rock salt AlN with Zn on 4.17% of the cation sites and Ge on 4.17% of the cation sites (stress-free, one quasi-random Al44Zn2Ge2N48 cell) was studied in HSE06 on r2SCAN+rVV10 geometries (remark: this method missed its lab check), where its calculated bandgap energy (counting any defect levels) equals 4.30 eV.

perovskite SrTiO3 with 2 Bi for Sr and 2 Sc for Ti in 8 formula units (one quasi-random cell, stress-free, space group Cc) was studied in DD-PBE0 on r2SCAN+rVV10 geometries (remark: not checked against measurements), where its calculated bandgap energy equals 3.97 eV.

Within r²SCAN, antipolar orthorhombic (Pbca) Hf0.5Zr0.5O2 with N on 3.12% of the anion sites and F on 3.12% of the anion sites (σ = 0, single SQS configuration, Hf16Zr16O60N2F2) (remark: not checked against measurements) is found to have a calculated bandgap energy (counting any defect levels) of 4.07 eV.

layered hexagonal phase of AlN with hafnium on 6.25% of the cation sites and a compensating cation-vacancy concentration of 2.08% of those sites, constrained to stay flat (+2% biaxial strain relative to the wurtzite phase's (0001) plane, one Al44Hf3N48 SQS cell) was studied in DFT-LDA (remark: the same calculation in HSE06 missed its lab check), where its calculated bandgap energy (counting any defect levels) equals 2.68 eV.

Within GGA-PBEsol, a CaTiO3–CaZrO3 perovskite superlattice with (110) orientation (period: 1 + 1 cation planes, stress: zero, space group: P21/c) (remark: not checked against measurements) is found to have a calculated bandgap energy of 3.31 eV.

(Bi, Na) co-doped CaTiO3 perovskite (1 Bi and 1 Na on Ca sites per 8 f.u.) (unstressed, most stable arrangement identified, Pm space group) was studied in DFT-LDA (remark: not checked against measurements), where its calculated bandgap energy equals 2.01 eV.

wurtzite-type GaN with indium substituted on 16.7% of the cation sites ((0001) film, equibiaxial strain -2%, one SQS realization (Ga40In8N48), lowest unconstrained path found for polarization switching in 48 f.u.) was studied in HSE06 on r2SCAN+rVV10 geometries, where its calculated bandgap energy (at the transition state) equals 2.71 eV.

Within r²SCAN, polar o-ZrO2 co-doped on the cation sublattice with Ge (6.25%) and Ti (6.25%) (σ = 0, single SQS configuration, Zr28Ge2Ti2O64) (remark: not checked against measurements; the polar phase is strongly distorted) is found to have a calculated bandgap energy (counting any defect levels) of 3.60 eV.

wurtzite AlN with Ca on 8.33% of the cation sites and Hf on 8.33% of the cation sites ((0001) film at +2% biaxial strain, one quasi-random Al40Ca4Hf4N48 cell, uniform polarization reversal through the layered hexagonal structure) was studied in HSE06 on r2SCAN+rVV10 geometries, where its calculated bandgap energy (at the transition state) equals 2.94 eV.

Within HSE06 on r2SCAN+rVV10 geometries, Pca2₁ Hf0.5Zr0.5O2 with 3.12% Sr on cation sites, compensated by vacancies on 1.56% of O sites (+2% biaxially strained (001) film, disorder represented by a single Zr16Hf15SrO63 SQS, concerted polarization flip, polar and spacer layers exchanging roles) is found to have a calculated bandgap energy (at the transition state) of 5.14 eV.

Within DD-PBE0 on r2SCAN+rVV10 geometries, anatase TiO2:C (1 C_Ti per 16 f.u.) (unstressed P1 phase) (remark: not checked against measurements) is found to have a calculated bandgap energy of 3.62 eV.

Within GGA-PBEsol, rutile-type TiO2 with 2 Al and 1 Mo substituted on the Ti sublattice per 8-formula-unit cell (most stable of the configurations tested, unstressed, C2 space group) (remark: not checked against measurements; functionals give different space groups) is found to have a calculated bandgap energy of 1.52 eV.

Within HSE06 on r2SCAN+rVV10 geometries, an antiparallel bilayer of Sb2Te3 in AbCaB CbAcB stacking (sites lettered from the bottom, anions in capitals) (remark: not checked against measurements) is found to have a calculated bandgap energy of 0.79 eV.

Within HSE06 on r2SCAN+rVV10 geometries, Ga-doped zinc-blende ZnO (4.17% of cation sites) with 2.08% compensating cation vacancies (σ = 0, single SQS configuration, Zn45Ga2O48) (remark: this method missed its lab check) is found to have a calculated bandgap energy (counting any defect levels) of 2.23 eV.

Within HSE06 on r2SCAN+rVV10 geometries, wz-GaN:Mg,W with 37.5% Mg and 12.5% W as percentages of all cation sites (unstressed, one Ga24Mg18W6N48 SQS, +P to −P along the lowest unconstrained path located, 48 f.u. switched) is found to have a calculated bandgap energy (at the transition state) of 0.97 eV.

wurtzite-type AlN with dysprosium substituted on 25% of the cation sites (unstressed, one Al36Dy12N48 SQS, +P to −P along the lowest unconstrained path located, 48 f.u. switched) was studied in HSE06 on r2SCAN+rVV10 geometries (remark: 4f levels left out), where its calculated bandgap energy (at the transition state) equals 3.93 eV.

silicon and titanium co-doped HfO2, monoclinic P21/c polymorph, 6.25% and 6.25% of cation sites respectively (σ = 0, single SQS configuration, Hf28Si2Ti2O64) was studied in HSE (remark: not checked against measurements; the monoclinic phase is strongly distorted; a more distorted form of the stress-free monoclinic phase is lower), where its calculated bandgap energy (counting any defect levels) equals 4.71 eV.

wz-AlN:Zn,Si with 16.7% Zn and 16.7% Si as percentages of all cation sites (ε = +2% (biaxial), (0001) film, Al32Zn8Si8N48 SQS supercell, collective wurtzite-to-wurtzite inversion via the layered-hexagonal geometry) was studied in HSE06 on r2SCAN+rVV10 geometries, where its calculated bandgap energy (at the transition state) equals 3.77 eV.

rocksalt CaO with 1 Ca replaced by Sr in a supercell of 16 formula units (stress-free, space group Im-3m) was studied in HSE06 on r2SCAN+rVV10 geometries (remark: not checked against measurements), where its calculated bandgap energy equals 5.29 eV.

Hf0.25Zr0.75O2 (Pca2₁) doped with Ti at 3.12% of the cation sublattice (unstressed, a single quasi-random Zr24Hf7TiO64 supercell, uniform P reversal in which polar and spacer layers trade places) was studied in HSE06 on r2SCAN+rVV10 geometries (remark: another path to the same state is lower), where its calculated bandgap energy (at the transition state) equals 5.21 eV.

Within r2SCAN+rVV10, (La, Li) co-doped SrZrO3 perovskite (1 La and 1 Li on Sr sites per 8 f.u.) (unstressed, most stable arrangement identified, Pm space group) (remark: not checked against measurements) is found to have a calculated bandgap energy of 4.38 eV.

Within rev-vdW-DF2, an AbA/BcB/CaC/AbA/CaC/BcB-stacked 6-layer WS2 (site order: bottom to top, uppercase = anion) (remark: not checked against measurements) is found to have a calculated bandgap energy of 1.03 eV.

Within HSE06 on r2SCAN+rVV10 geometries, wurtzite BeO with Zn on 16.7% of the cation sites (stress-free, one quasi-random Be40Zn8O48 cell) (remark: this method missed its lab check) is found to have a calculated bandgap energy (counting any defect levels) of 6.74 eV.

Within HSE06 on r2SCAN+rVV10 geometries, Lu-substituted Pbca HfO2 (antipolar orthorhombic), Lu/(all cations) = 6.25%, compensating O vacancy site fraction = 1.56% (film constrained in plane to the (001) net of the polar phase, biaxially strained by -2%, own lowest-energy orientation, alloy modeled by one Hf30Lu2O63 SQS) (remark: not checked against measurements) is found to have a calculated bandgap energy (counting any defect levels) of 5.07 eV.